| Compound | Case | Method | Remark | Result |
|---|---|---|---|---|
| otherwise H-covered Si(110) | reaction GeCl4(g) → GeCl3* + Cl* (dissociative adsorption) at two bonded surface atoms (bare Si and bare Si), 1.25 nm² cell | transition-state theory on HSE06-D3(BJ)//r2SCAN+rVV10 with a ωB97M-V cluster correction | r2SCAN+rVV10 missed its lab check on barriers | log10 of the rate constant of crossing the barrier in s⁻¹ (from the adsorbed state, 800 °C) 11.4; log10 of the rate constant of crossing the barrier in s⁻¹ (from the adsorbed state, 1000 °C) 11.5 |
| clean Si(001)-(2×1) with a subsurface C atom under the reaction site | reaction PH3(g) → PH2* + H* (dissociative adsorption) at the two atoms of one dimer (bare Si and bare Si), A = 2.36 nm² per surface cell | transition-state theory on r2SCAN+rVV10 | this method missed its lab check on barriers; the adsorbed state is at another site | log10 of the rate constant of crossing the barrier in s⁻¹ (from the adsorbed state, 400 °C) 7.5; log10 of the rate constant of crossing the barrier in s⁻¹ (from the adsorbed state, 600 °C) 8.6; log10 of the rate constant of crossing the barrier in s⁻¹ (from the adsorbed state, 800 °C) 9.2; log10 of the rate constant of crossing the barrier in s⁻¹ (from the adsorbed state, 1000 °C) 9.7 |
| adsorbate-free m-HfO2(-111) | ligand transfer O* + NbF5 → O-NbF4* + F*, which hands F to a top Hf atom (originally bonded to 6 O), surface area of 1.31 nm² per cell | transition-state theory on RPBE//r2SCAN+rVV10 | not checked against measurements; a higher saddle may lie on the way | log10 of the rate constant of crossing the barrier in s⁻¹ (from the adsorbed state, 150 °C) 7.0; log10 of the rate constant of crossing the barrier in s⁻¹ (from the adsorbed state, 250 °C) 8.0; log10 of the rate constant of crossing the barrier in s⁻¹ (from the adsorbed state, 350 °C) 8.7 |
| hydroxylated wz-ZnO(0001) with 5.6 bridging OH per nm² | reaction O-H* + SnMe4 → O-SnMe3* + CH4 (first ligand exchange), A = 1.08 nm² per surface cell | transition-state theory on r2SCAN+rVV10 | this method missed its lab check on barriers; the polar slab has an unscreened field | log10 of the rate constant of crossing the barrier in s⁻¹ (from the adsorbed state, 100 °C) 4.2; log10 of the rate constant of crossing the barrier in s⁻¹ (from the adsorbed state, 200 °C) 5.9; log10 of the rate constant of crossing the barrier in s⁻¹ (from the adsorbed state, 300 °C) 7.0; log10 of the rate constant of crossing the barrier in s⁻¹ (from the adsorbed state, 400 °C) 7.7 |
| O-covered Mo(110) (3.6 O atoms per nm² on the terrace) | etch step *MoO2 + *O → MoO3(g) (the Mo is an adatom, and takes O from the terrace), surface area of 1.12 nm² per cell | transition-state theory on r2SCAN+rVV10 | not checked against measurements; a lower path may exist; the products lie above the transition state | log10 of the rate constant of crossing the barrier in s⁻¹ (25 °C) -10.2; log10 of the rate constant of crossing the barrier in s⁻¹ (250 °C) -0.1; log10 of the rate constant of crossing the barrier in s⁻¹ (600 °C) 5.2 |
| otherwise H-terminated Ge(001)-(2×1) | reaction Br* + H* → HBr(g) (recombinative desorption) at the two atoms of one dimer (Ge-Br and Ge-H), A = 2.56 nm² per surface cell | transition-state theory on r2SCAN+rVV10 | this method missed its lab check on barriers; the products lie above the transition state; the saddle may be that of another motion | log10 of the rate constant of crossing the barrier in s⁻¹ (300 °C) -3.1; log10 of the rate constant of crossing the barrier in s⁻¹ (400 °C) -0.4; log10 of the rate constant of crossing the barrier in s⁻¹ (500 °C) 1.5 |
| clean Si(001)-2×1 | reaction NH3(g) → NH2* + H* (dissociative adsorption) at the two atoms of one dimer (bare Ge and bare Ge), 2.36 nm² cell | transition-state theory on r2SCAN+rVV10 | this method missed its lab check on barriers; the adsorbed state is at another site | log10 of the rate constant of crossing the barrier in s⁻¹ (from the adsorbed state, 400 °C) 1.3; log10 of the rate constant of crossing the barrier in s⁻¹ (from the adsorbed state, 600 °C) 4.0; log10 of the rate constant of crossing the barrier in s⁻¹ (from the adsorbed state, 800 °C) 5.6; log10 of the rate constant of crossing the barrier in s⁻¹ (from the adsorbed state, 1000 °C) 6.8 |
| alpha-cristobalite SiO2 (101) surface, single silanol coverage 4.9 /nm² | reaction O-AlMe(OiPr)* → O-AlHMe* + Me2C=O (β-hydride elimination; following O-H* + AlMe2(OiPr) → O-AlMe(OiPr)* + CH4; the grafted Al is bonded to one O and one OH of the surface), A = 1.63 nm² per surface cell | transition-state theory on ωB97M-V//r2SCAN+rVV10 | not checked against measurements; a higher saddle may lie on the way; the products lie above the transition state | log10 of the rate constant of crossing the barrier in s⁻¹ (100 °C) -18.4; log10 of the rate constant of crossing the barrier in s⁻¹ (200 °C) -11.6; log10 of the rate constant of crossing the barrier in s⁻¹ (300 °C) -7.2; log10 of the rate constant of crossing the barrier in s⁻¹ (400 °C) -4.1 |
| OH-covered a-InGaZnO4 with 6.9 OH nm⁻² | reaction O-Ta(NtBu)(NEt2)2* + H2O → O-Ta(NtBu)(NEt2)(OH)* + HNEt2 (co-reactant's ligand exchange; following O-H* + Ta(NtBu)(NEt2)3 → O-Ta(NtBu)(NEt2)2* + HNEt2; the grafted Ta is bonded to two O of the surface), A = 1.16 nm² per surface cell | transition-state theory on HSE06-D3(BJ)//r2SCAN+rVV10 | r2SCAN+rVV10 missed its lab check on barriers; a higher saddle may lie on the way; one patch of a glass that a learned potential made; the reference surface relaxed to a lower form | log10 of the rate constant of crossing the barrier in s⁻¹ (from the adsorbed state, 400 °C) 6.4 |
| bare α-Al2O3(0001) | reaction HfCl4 → HfCl3* + Cl* (dissociative adsorption), 1.37 nm² cell | transition-state theory on r2SCAN+rVV10 | this method missed its lab check on barriers | log10 of the rate constant of crossing the barrier in s⁻¹ (from the adsorbed state, 100 °C) 8.4; log10 of the rate constant of crossing the barrier in s⁻¹ (from the adsorbed state, 200 °C) 9.4; log10 of the rate constant of crossing the barrier in s⁻¹ (from the adsorbed state, 300 °C) 10.0; log10 of the rate constant of crossing the barrier in s⁻¹ (from the adsorbed state, 400 °C) 10.5 |
| (110) surface of RuAl with 4.0 terrace F per nm² | etch step *AlF2 + *F → AlF3(g) (the Al is an adatom, and takes F from the terrace), surface area of 1.00 nm² per cell | transition-state theory on r2SCAN+rVV10 | not checked against measurements; r2SCAN+rVV10's magnetism here may be an artefact; the products lie above the transition state | log10 of the rate constant of crossing the barrier in s⁻¹ (25 °C) 5.0; log10 of the rate constant of crossing the barrier in s⁻¹ (250 °C) 8.4; log10 of the rate constant of crossing the barrier in s⁻¹ (600 °C) 10.3 |
| clean (2×1)-reconstructed Si0.75Ge0.25(001) | reaction AsH3(g) → AsH2* + H* (dissociative adsorption) at the two atoms of one dimer (bare Si and bare Si), A = 2.41 nm² per surface cell | transition-state theory on RPBE//r2SCAN+rVV10 | r2SCAN+rVV10 missed its lab check on barriers; one random arrangement of the alloy | log10 of the rate constant of crossing the barrier in s⁻¹ (from the adsorbed state, 800 °C) 10.2; log10 of the rate constant of crossing the barrier in s⁻¹ (from the adsorbed state, 1000 °C) 10.6 |
| GaN(0001) surface with spectator H adatoms away from the reaction site | reaction CH3* + H* → CH4(g) (recombinative desorption) at two neighbouring top atoms (B-CH3 and Ga-H), 0.75 ML H coverage, 1.05 nm² surface cell | transition-state theory on RPBE//r2SCAN+rVV10 | r2SCAN+rVV10 missed its lab check on barriers | log10 of the rate constant of crossing the barrier in s⁻¹ (from an intermediate, 700 °C) 2.1; log10 of the rate constant of crossing the barrier in s⁻¹ (from an intermediate, 900 °C) 4.0; log10 of the rate constant of crossing the barrier in s⁻¹ (from an intermediate, 1100 °C) 5.4 |
| bare InN(11-20) | reaction Mg (adatom) + In (top layer) → Mg (top layer) + In (adatom) (an adatom's exchange into the top layer), A = 1.40 nm² per surface cell | transition-state theory on rev-vdW-DF2//r2SCAN+rVV10 | not checked against measurements | log10 of the rate constant of crossing the barrier in s⁻¹ (400 °C) 9.6; log10 of the rate constant of crossing the barrier in s⁻¹ (550 °C) 10.2; log10 of the rate constant of crossing the barrier in s⁻¹ (700 °C) 10.5 |
| bare AlN(10-10) | reaction Zn (adatom) + Al (top layer) → Zn (top layer) + Al (adatom) (an adatom's exchange into the top layer), A = 1.23 nm² per surface cell | transition-state theory on r2SCAN+rVV10 | not checked against measurements | log10 of the rate constant of crossing the barrier in s⁻¹ (1100 °C) 4.7; log10 of the rate constant of crossing the barrier in s⁻¹ (1350 °C) 6.0; log10 of the rate constant of crossing the barrier in s⁻¹ (1600 °C) 6.9 |
| H-passivated Ge(001) (2×1) in which the first atom's dimer partner is one C atom | reaction H* + H* → H2(g) (recombinative desorption) at neighbouring atoms of two dimers in one row (Ge-H and Ge-H), A = 2.56 nm² per surface cell | transition-state theory on RPBE//r2SCAN+rVV10 | r2SCAN+rVV10 missed its lab check on barriers | log10 of the rate constant of crossing the barrier in s⁻¹ (300 °C) 1.2; log10 of the rate constant of crossing the barrier in s⁻¹ (400 °C) 3.0; log10 of the rate constant of crossing the barrier in s⁻¹ (500 °C) 4.3 |
| (100) HfF4 surface | ligand transfer F* + Si(CH3)4 → CH3* + SiF(CH3)3, which hands CH3 to a top Hf atom (originally bonded to 6 F), surface area of 1.52 nm² per cell | transition-state theory on rev-vdW-DF2//r2SCAN+rVV10 | r2SCAN+rVV10 missed its lab check on barriers | log10 of the rate constant of crossing the barrier in s⁻¹ (from the adsorbed state, 150 °C) -4.7; log10 of the rate constant of crossing the barrier in s⁻¹ (from the adsorbed state, 250 °C) -1.6; log10 of the rate constant of crossing the barrier in s⁻¹ (from the adsorbed state, 350 °C) 0.6 |
| F-covered W(110) (8.0 F atoms per nm² on the terrace) | etch step *WOF + *F → WOF2(g) (the W is an adatom, and takes F from the terrace), surface area of 1.13 nm² per cell | transition-state theory on RPBE//r2SCAN+rVV10 | not checked against measurements; a higher saddle may lie on the way; other bonds change too; the products lie above the transition state; the saddle may be that of another motion | log10 of the rate constant of crossing the barrier in s⁻¹ (25 °C) -2.1; log10 of the rate constant of crossing the barrier in s⁻¹ (250 °C) 4.2; log10 of the rate constant of crossing the barrier in s⁻¹ (600 °C) 7.6 |
| Pt(111), with a quarter layer of O in fcc hollows (2×2) | reaction Ru(dmbd)(CO)3 → C9H9O3Ru* + H* (dissociative adsorption; dmbd = 2,3-dimethylbutadiene), 1.07 nm² cell | transition-state theory on rev-vdW-DF2//r2SCAN+rVV10 | r2SCAN+rVV10 missed its lab check on barriers; a higher saddle may lie on the way; its electronic state is in doubt | log10 of the rate constant of crossing the barrier in s⁻¹ (from the adsorbed state, 100 °C) -2.7; log10 of the rate constant of crossing the barrier in s⁻¹ (from the adsorbed state, 200 °C) 0.7; log10 of the rate constant of crossing the barrier in s⁻¹ (from the adsorbed state, 300 °C) 2.9; log10 of the rate constant of crossing the barrier in s⁻¹ (from the adsorbed state, 400 °C) 4.5 |
| Cl-covered Ti(0001) (5.1 Cl atoms per nm² on the terrace) | etch step *TiCl3 + *Cl → TiCl4(g) (the Ti is an adatom, and takes Cl from the terrace), surface area of 1.19 nm² per cell | transition-state theory on RPBE//r2SCAN+rVV10 | not checked against measurements; its electronic state is in doubt; r2SCAN+rVV10's magnetism here may be an artefact; the products lie above the transition state | log10 of the rate constant of crossing the barrier in s⁻¹ (25 °C) 6.9; log10 of the rate constant of crossing the barrier in s⁻¹ (250 °C) 9.5; log10 of the rate constant of crossing the barrier in s⁻¹ (600 °C) 10.9 |